{"compound": "clean platinum (111) surface", "system": "reaction F* + H* → HF (ligand's removal by adsorbed hydrogen; following HF → F* + H*), surface supercell of 1.07 nm²", "method": "r²SCAN+rVV10", "remark": "not checked against measurements; its electronic state is in doubt", "activation barrier [eV]": 0.36, "reverse barrier (from the adsorbed products) [eV]": 0.74}
{"compound": "Ge(111) whose top-layer Ge atoms each carry one H", "system": "etch step (*Ge)3Ge(CH3) + HF(g) → (*Ge)2GeF(CH3) + *GeH (HF breaking the Ge-Ge back bond), cell area 1.25 nm²", "method": "RPBE//r²SCAN+rVV10", "remark": "r2SCAN+rVV10 missed its lab check on barriers", "activation barrier (from the adsorbed state) [eV]": 2.23, "transition-state energy (relative to the separated reactants) [eV]": 2.22, "reverse barrier [eV]": 1.25}
{"compound": "HfF4 (100) surface", "system": "ligand transfer F* + In(CH3)3 → CH3* + InF(CH3)2, which hands CH3 to a top Hf atom (originally bonded to 6 F), cell area 1.52 nm²", "method": "HSE06-D3(BJ)//r²SCAN+rVV10", "remark": "r2SCAN+rVV10 missed its lab check on barriers", "activation barrier (from the adsorbed state) [eV]": 0.09, "transition-state energy (relative to the separated reactants) [eV]": -0.85, "reverse barrier (from the adsorbed products) [eV]": 0.09}
{"compound": "clean InP(110)", "system": "etch step SF4(g) → 2 F (each on 1 In) + SF2 (on 1 P) (SF4 breaking its S-F bond), cell area 1.47 nm²", "method": "rev-vdW-DF2//r²SCAN+rVV10", "remark": "not checked against measurements; the saddle may be that of another motion", "activation barrier (from the start of the path) [eV]": 0.07, "transition-state energy (relative to the separated reactants) [eV]": -0.68, "reverse barrier [eV]": 0.90}
{"compound": "fluorinated w-ZnO(10-10) (11.9 F/nm²)", "system": "ligand transfer F* + SiF2Cl2 → Cl* + SiF3Cl, which hands Cl to a top Zn atom (originally bonded to 4 F and 1 O), cell area 1.34 nm²", "method": "rev-vdW-DF2//r²SCAN+rVV10", "remark": "r2SCAN+rVV10 missed its lab check on barriers; the surface is metastable, as it has a lower form", "activation barrier (from the adsorbed state) [eV]": 0.46, "transition-state energy (relative to the separated reactants) [eV]": 0.14, "reverse barrier (from the adsorbed products) [eV]": 1.44, "overall barrier (largest rise from any state to a later one, desorption included) [eV]": 0.46}
{"compound": "amorphous CaMgSi2O6", "system": "reaction Si-O + NH3 → Si-NH2 + H-O of one molecule with one Si-O bond, at one 1.68 Å bond picked as typical, with the attacked Si bonded to 4 O, and the leaving O to 2 Si and 1 Ca at angles of 89° and 124° to the bond", "method": "r²SCAN on r²SCAN+rVV10 geometries", "remark": "barely checked against measurements; a learned potential made the glass; other bonds change too; probably about 0.2 eV too low, to judge by coupled cluster on molecules; the search is unsure in glasses with a metal; the highest of 2 saddles; includes the molecule's move from another atom, where it may react more easily", "activation barrier (from the molecule's lowest state beside the bond) [eV]": 0.57}
{"compound": "Si0.5Ge0.5(100)-(2×1), with one H on each dimer atom", "system": "etch step H2O2(g) → H2O (near the surface, with no covalent bond to it) + O (on its neighbour Si and a further Si), with the surface's Si-Si parted (the first reaction of H2O2 near the Ge-Si back bond of (*Si)2(*SiH)GeH), near the site: one Si atom starts bonded to Si at 2.35, Ge at 2.38, Ge at 2.40, Ge at 2.41 Å, 1.22 nm² cell", "method": "RPBE//r²SCAN+rVV10", "remark": "r2SCAN+rVV10 missed its lab check on barriers; another bond may react more easily; one random arrangement of the alloy", "activation barrier (from the adsorbed state) [eV]": 0.73, "transition-state energy (relative to the separated reactants) [eV]": 0.85, "reverse barrier [eV]": 4.91, "overall barrier (largest rise from any state to a later one) [eV]": 0.85}
{"compound": "bare β-Si3N4(0001)", "system": "reaction ZrCp(NMe2)3 → Zr(C5H5)(NMe2)2* + NMe2* (dissociative adsorption), 1.50 nm² cell", "method": "r²SCAN+rVV10", "remark": "this method missed its lab check on barriers", "activation barrier (from the adsorbed state) [eV]": 1.22, "transition-state energy (relative to the separated reactants) [eV]": -5.38, "reverse barrier [eV]": 0.38}